DFT results

With DFT-HSE06, we obtain for GaPb<sub>7</sub>S<sub>4</sub>Te<sub>4</sub> [Cm, #8] (close pair) a computed gap between filled and empty levels of 0.171 eV.
With DFT-PBEsol, we obtain for the (101) Fe<sub>5</sub>Pt<sub>4</sub>Pd surface [P4/mmm, #123] (10.6 Å film) a density of states within about 0.2 eV of the Fermi level of 0.821 states/eV per atom, a spin polarisation near the Fermi level of -43.74 % and a largest spin moment on one atom of 3.074 μB.
Calculations on the (100) TaCoNi surface [I4mm, #107] (7.8 Å film) with DFT-r2SCAN yield a density of states within about 0.2 eV of the Fermi level of 0.565 states/eV per atom, a spin polarisation near the Fermi level of 2.17 % and a largest spin moment on one atom of 1.396 μB.
Calculations on P<sub>N</sub> in Hf<sub>2</sub>ZrAgN [P2/m, #10] (1 in 6) with TM yield a density of states within about 0.4 eV of the Fermi level of 0.602 states/eV per atom.
Calculations on the (001) HfFe<sub>4</sub>Ge<sub>6</sub> surface [I-42m, #121] (13.0 Å film) with DFT-HSE06 yield a computed smallest direct gap of 0.720 eV.
With HSE12, we obtain for Sb substituting for Bi in Zr6CuBi2 [P31m] (1 in 6) a density of states within about 0.4 eV of the Fermi level of 0.522 states/eV per atom.
With r2SCAN+SOC, we obtain for V<sub>Te</sub>[0] in ordered PbSe<sub>0.5</sub>Te<sub>0.5</sub> [Pmm2, #25] (32-atom cell, from the pure elements) (remark: doubtful: it includes the strain energy of another functional's geometry) a defect formation energy of 1.9 eV.
Calculations on the (100) VIr<sub>5</sub> surface [Cmmm, #65] (7.6 Å film) with vdW-DF2 yield a work function of 4.8 eV.
With HISS, we obtain for the (11-20) Ni<sub>3</sub>C surface [P6<sub>3</sub>22, #182] (9.0 Å film) (remark: doubtful: it includes the strain energy of another functional's geometry) a surface energy of 2.4 J/m².
Calculations on the (100) Mg<sub>8</sub>Bi surface [I4/mmm, #139] (14.6 Å film) with DFT-HSE06 yield a density of states within about 0.2 eV of the Fermi level of 0.351 states/eV per atom.
Calculations on a neutral Ca vacancy in SrCa2Au [P4/mmm] (32-atom cell, from the pure elements) with AM05 yield a defect formation energy of 1.9 eV.
With BEEF-vdW, we obtain for Ca<sub>2</sub>CuAgCoO<sub>2</sub>S<sub>2</sub> [I-4m2, #119] a density of states within about 0.4 eV of the Fermi level of 0.397 states/eV per atom and a spin polarisation near the Fermi level of -77.05 %.
Calculations on a (11-20) film of PdAuSnSb (about 8 Å thick, with Si for the outermost Sn) with optB88-vdW yield a density of states within about 0.2 eV of the Fermi level of 0.374 states/eV per atom.
With DFT-PBEsol, we obtain for B<sub>Ga</sub> (site 2 of 2) in hexagonal Ga<sub>2</sub>S<sub>3</sub> (1 in 12) a substitution energy of 1.0 eV.
Calculations on S<sub>W</sub>[0] (6-fold site) in a sheet of WSTe (36-atom cell) with DFT-HSE06 yield a height between the outermost atoms of 3.783 Å, a mean outward shift of the defect site's first shell of neighbours of 0.102 Å and a largest shift of a host atom of 0.177 Å.
Calculations on V<sub>Al</sub>[0] (site 4 of 4) in GaAl<sub>2</sub>PSb<sub>2</sub> [P1, #1] (24-atom cell) with DFT-r2SCAN yield a mean outward shift of the defect site's first shell of neighbours of -0.120 Å and a largest shift of a host atom of 0.250 Å.
Calculations on YbPdBi [F-43m, #216] with DFT-r2SCAN yield a lattice constant a of 6.703 Å. In experiments on YbPdBi (F-43m), a = 6.59 Å (MgAgAs type).
Calculations on a two-dimensional structure of InGa<sub>2</sub>Te<sub>3</sub> [Cm, #8] (2 layers) with r2SCAN+rVV10 yield an electron affinity of 3.6 eV.
With DFT-r2SCAN, we obtain for Sb substituting for Hf in rock-salt HfC [Fm-3m] (1 in 16) a lattice constant a of 4.639 Å, a mean distance from the doped site to its 6 nearest neighbours of 2.325 Å and a change in volume per atom of 0.315 %.
Calculations on V<sub>Sn</sub>[0] in ScCuSnS<sub>3</sub> [Cmc2<sub>1</sub>, #36] (36-atom cell, from the pure elements) with DFT-HSE06 (remark: doubtful: it includes the strain energy of another functional's geometry) yield a defect formation energy of 1.8 eV.
Calculations on the (110) ScIrGa<sub>2</sub> surface [Cmcm, #63] (3.8 Å film) with r2SCAN+rVV10 yield a work function of 3.9 eV.
Calculations on the (100) BaPtAuBiSb surface [P2<sub>1</sub>/m, #11] (9.8 Å film) with MVS yield a computed band gap of 0.0 eV.
With DFT-PBEsol, we obtain for the (110) Ag<sub>2</sub>HgGeS<sub>2</sub>Te<sub>2</sub> surface [Fmm2, #42] (6.0 Å film) an electron affinity of 4.2 eV.
Calculations on the (110) ordered Hf<sub>0.2</sub>Ti<sub>0.8</sub>C surface [C2/m, #12] (8.8 Å film) with PET-OMat-S (machine-learned potential) yield a surface energy of 3.3 J/m².
With DFT-r2SCAN, we obtain for V<sub>Zn</sub>[0] (site 2 of 4) in Mg<sub>4</sub>LaZn<sub>8</sub> [C2/m, #12] (26-atom cell, from the pure elements) a defect formation energy of 1.2 eV.
Calculations on the (100) WMoCr surface [P4/nmm, #129] (9.1 Å film) with DFT-PBEsol yield a work function of 4.2 eV.
Calculations on Sb<sub>3</sub>AsSe<sub>8</sub> [Cm, #8] with PET-MAD-S 1.6+D3(BJ) (machine-learned potential) yield a volume of 27 Å³ per atom.
With DFT-r2SCAN, we obtain for the (010) Pt<sub>3</sub>Pd<sub>2</sub>Ga surface [C2/m, #12] (12.5 Å film) a work function of 5.0 eV.
With HSE06+D3, we obtain for a two-dimensional structure of C<sub>2</sub>N<sub>2</sub>H<sub>5</sub>Cl [Cmc2<sub>1</sub>, #36] (1 layer) (remark: doubtful) an ionization potential of 8.3 eV.
With SCAN+rVV10, we obtain for W substituting for In in In2Si2O7 [C2/m] (1 in 6) (remark: doubtful: it includes the strain energy of another functional's geometry) a substitution energy of 2.6 eV.
Calculations on the (100) surface of Ti3MoN2 [C2/m] (12.7 Å film) with PET-MAD-S 1.6 (machine-learned potential) yield a surface energy of 2.0 J/m².
With HSE03, we obtain for the (001) surface of SrMgZn [P4/nmm] (8.0 Å film) a computed band gap of 0.0 eV.